Simulation summary

Within r²SCAN+D3(BJ), vanadium replacing tin (next to 4 S and 2 Se) in Nb₂Sn₃S₆Se₄ (P1) (1 out of 6) (remark: doubtful: the moment doesn't fit the electron count, so bands are partly filled on this k-mesh) is found to have a net μ_spin per cell of 2.503 μ_B and a maximum site-projected spin moment of 1.869 μ_B.

V_Al⁰ in Na₃AlAs₂ (Ibam) (supercell size: 48 atoms) was studied in r2SCAN meta-GGA, where its net μ_spin per cell equals 3 μ_B and its maximum site-projected spin moment equals 0.337 μ_B.

Within TASK, Liᵢ⁰ in Cs₂ZrBr₅I (I4mm) (supercell size: 36 atoms) is found to have a net μ_spin per cell of 1 μ_B and a maximum site-projected spin moment of 0.346 μ_B.

Within r2SCAN meta-GGA, Ti_Sc (site 3 of 4) in Sc₅In₃N₈ (P2/m) (1 out of 10) (remark: doubtful: the moment doesn't fit the electron count, so bands are partly filled on this k-mesh) is found to have a net μ_spin per cell of 0.875 μ_B and a maximum site-projected spin moment of 0.573 μ_B.

Au substituting for Mg in Mg2InSbN4 (Pmn21) (1 in 8) was studied in DFT (PBEsol), where its net μ_spin per cell equals 0.932 μ_B and its maximum site-projected spin moment equals 0.204 μ_B.

Within r2SCAN meta-GGA, Cr_Ni in Na₂NiO₂ (Cmc2₁) (1 out of 6) is found to have a net μ_spin per cell of 4 μ_B.

Ga_Ni in nickel tantalate (P4₂/mnm) (1 out of 4) was studied in r2SCAN meta-GGA, where its net μ_spin per cell equals 5.002 μ_B and its maximum site-projected spin moment equals 1.533 μ_B.

Fe_Si in X1-lanthanum oxyorthosilicate (1 out of 4) was studied in r²SCAN+rVV10, where its net μ_spin per cell equals 4 μ_B and its maximum site-projected spin moment equals 2.901 μ_B.

Within DFT (PBEsol), Se_Cl (next to 6 Cs) in Cs₃Ag₂Cl₃Br₂ (Fmmm) (1 out of 9) is found to have a net μ_spin per cell of 0.908 μ_B and a maximum site-projected spin moment of 0.698 μ_B.

Bi_Te (site 2 of 5) in Ga₃AlSeTe₅ (Cm) (1 out of 15) was studied in DFT-LDA (remark: doubtful), where its net μ_spin per cell equals 0.000 μ_B and its maximum site-projected spin moment equals 0.000 μ_B.

Ti substituting for Sb in Cs2SbSnH (P-1) (1 in 6) was studied in HLE17, where its net μ_spin per cell equals 3 μ_B and its maximum site-projected spin moment equals 2.184 μ_B.

A neutral Sc vacancy (site 3 of 6) in YSc6GaN8 (Pmm2) (32-atom cell) was studied in DFT (PBEsol) (remark: doubtful: the moment doesn't fit the electron count, so bands are partly filled on this k-mesh), where its net μ_spin per cell equals 0.590 μ_B and its maximum site-projected spin moment equals 0.117 μ_B.